Calculated properties

When Pd5HgZn2 [I4/mmm] is calculated with r²SCAN+rVV10, the magnetic moment per atom is 0.00 μB/atom. We ran G0W0@r²SCAN on BaAg8Al4 [I4/mmm] and found that its G0W0 electron lifetime at 2 eV is 10.0 fs, its electron IMFP at 2 eV (G0W0) is 7.2 nm, its electron IMFP at 5 eV (G0W0) is 1.9 nm, its G0W0 quasiparticle lifetime of holes 2 eV below the Fermi level is 6.7 fs and its G0W0 hole inelastic mean free path at 2 eV is 5.0 nm. We ran r²SCAN+rVV10, for the best-conducting or the mean polarisation on FeGa2Al6 [P-62m] (remark: above a zero of ε1 at 1.27 eV that is too damped to count) and found that its ħω_p of the lowest plasmon (most conductive polarisation or polarisation average) is 16.41 eV. When a (150) slab of CePdIn4 [Cmcm] is calculated with DFT-r2SCAN, the surface energy is 0.86 J/m². We ran DFT-r2SCAN on a (210) slab of A15 Mo3Ga and found that its electron work function is 4.47 eV. We ran DFT-HSE06 on Ca5Sb2Te2 [C2/m] and found that its computed energy band gap is 1.12 eV. When RhGe [Pnma] is calculated with DFT-r2SCAN, the r2SCAN resistivity of a square wire of width 8 nm at 300 K, including any spin-orbit correction is 25.6 micro-ohm cm, the τ_Drude (300 K, r2SCAN, SOC-corrected where applicable) is 6.8 fs, the phonon-limited electrical resistivity at 77 K from the Ziman formula is 7.95 micro-ohm cm, the bare plasma frequency from the r2SCAN functional, after any correction for spin-orbit effects is 4.18 eV, the r2SCAN phonon-limited temperature coefficient of resistivity α at 300 K with any correction for spin-orbit coupling is 0.351 % per K and the ρ_max/ρ_min over directions (r2SCAN, SOC-corrected where applicable) is 5.31. When NaCu2Te2 [P-3m1] is calculated with optB86b-vdW, the magnetic moment per atom is 0.00 μB/atom. When Al5Se8 [F-43m] is calculated with Meep, on r²SCAN+rVV10, the wire-grid polarisation extinction ratio for 193 nm light is 28.0 dB and the wire grid polarizer transmission (193 nm) is 30 %. When LaAuSb2 [P4/nmm] is calculated with DFT-r2SCAN, the G-modulus is 29 GPa and the Young's modulus is 77 GPa. When nickeline (NiAs) [P63/mmc] is calculated with anisotropic Eliashberg theory in r²SCAN, the Tc (anisotropic Eliashberg, r2SCAN, any SOC correction included) is 1.4 K. When Dy4Se3 [R-3m] is calculated with r²SCAN+rVV10 (remark: 4f moments left out), the magnetic moment per atom is 0.00 μB/atom. When InGaTe [P3m1] is calculated with DFT-r2SCAN, the atomic volume is 27.5 A^3/atom. When chalcopyrite BeSiAs2 is calculated with DFT-r2SCAN, the high-frequency dielectric constant ε∞ (r2SCAN) is 9.62. We ran DFT-r2SCAN on LaAsTe [Pnma] and found that its mass density is 6.54 g/cm³, its formation energy ΔEcp relative to the most competing phases is -45 meV per atom and its energy of cohesion is 4.53 eV/atom. When CdNi2O4 [I41/amd] is calculated with r²SCAN+U, the atomic volume is 11.0 A^3/atom. We ran r²SCAN+rVV10 on the (110) surface of Hg3CdTe4 [P-43m] and found that its surface energy is 0.29 J/m². We ran r²SCAN+rVV10 on Nd4ZnTe3 [Pm-3m] and found that its mass density is 6.89 g/cm³, its formation energy ΔEcp relative to the most competing phases is 46 meV per atom and its D(EF) is 0.50 per eV per atom. We ran r²SCAN+rVV10 on K2PaF7 (potassium heptafluoroprotactinate(V)) [C2/c] (remark: with a line 88% as strong at 335 cm⁻¹) and found that its frequency of the most intense Raman mode in the 120–400 cm⁻¹ range is 278 1/cm. When NiTiTeO6 [P4_2nm] (temperature: 300) is calculated with r²SCAN+U (remark: without scattering by spins), the largest eigenvalue of κ_lat (r2SCAN+U, phonon BTE, T = 300 K) is 16.05 W/(m K), the κl,avg (300 K, isotopically pure, BTE, r²SCAN+U) is 16.19 W/(m K), the r2SCAN+U phonon thermal conductivity in the a direction at 300 K from Boltzmann transport theory is 16.05 W/(m K), the lattice thermal conductivity along the b axis at 300 K (BTE, r2SCAN+U) is 16.05 W/(m K) and the κL along c at 300 K (r2SCAN+U, phonon BTE) is 15.57 W/(m K). When a (114) slab of Ba2Mg3Si4 [C2/m] is calculated with DFT-r2SCAN, the surface energy is 0.75 J/m². We ran DFT-r2SCAN on Li3MgAu2 [P-3m1] and found that its atomic volume is 16.1 A^3/atom. We ran strained cells' stresses (r²SCAN) on kesterite CZTS (temperature: 300, bands: hse06, carriers: electrons, doping: 19) and found that its longitudinal modulus used as AMSET input is 120 GPa. When CaAgIn4 [Cmcm] is calculated with DFT-r2SCAN, the atomic volume is 24.8 A^3/atom. When zincblende cadmium telluride [F-43m] is calculated with r²SCAN+rVV10, the pressure dependence of the mean index of refraction d⟨n⟩/dP is -8.49 10⁻³ per GPa, the maximum stress-optic coefficient is 52 per TPa, the highest AO figure of merit for longitudinal acoustic waves is 23.77 10⁻¹⁵ s³/kg and the largest Brillouin scattering figure of merit n⁷p²/ρv is 7.9 10⁻⁹ m² s/kg. When Mg2CdSe3 [Cc] is calculated with Boltzmann equation in r²SCAN+rVV10, the anisotropy factor κ_lat(max)/κ_lat(min) at T = 300 K from the BTE with the r2SCAN meta-GGA is 1.16, the minimum over directions of the lattice thermal conductivity κl at 300 K from r2SCAN Boltzmann transport is 4.95 W/(m K), the mean relative phonon linewidth at 300 K (dispersion-corrected r2SCAN) is 1.0 % and the average κL at 300 K (BTE, r2SCAN) is 5.30 W/(m K). When ZrNb5C4 [C2/m] is calculated with DFT-r2SCAN, the magnetic moment per atom is 0.00 μB/atom. When ordered FeGe0.5Si0.5 [P4/mmm] is calculated with r²SCAN+rVV10, the E_form is 0.01 eV/atom. We ran DFT-r2SCAN on Ca3MgO4 [Cmmm] and found that its compression modulus is 125 GPa. When Al4TiO8 [C2/m] is calculated with Boltzmann equation in r²SCAN, the wave-like tunneling fraction of the lattice thermal conductivity at 300 K from the Boltzmann transport equation with r2SCAN is 3.59 %, the anisotropy factor κ_lat(max)/κ_lat(min) at T = 300 K from the BTE with the r2SCAN meta-GGA is 2.84, the minimum over directions of the lattice thermal conductivity κl at 300 K from r2SCAN Boltzmann transport is 10.75 W/(m K), the r2SCAN average phonon linewidth-to-frequency ratio at 300 K is 1.4 % and the mean phonon thermal conductivity at 300 K calculated with the r2SCAN functional is 18.78 W/(m K). We ran DFT-PBEsol on zincblende aluminum arsenide [F-43m] and found that its compression modulus is 72 GPa. Experimentally, it has a bulk modulus of 78.1 GPa. When Ga4GeS4 [Pa-3] is calculated with DFT-HSE06, the E_form is -0.66 eV/atom.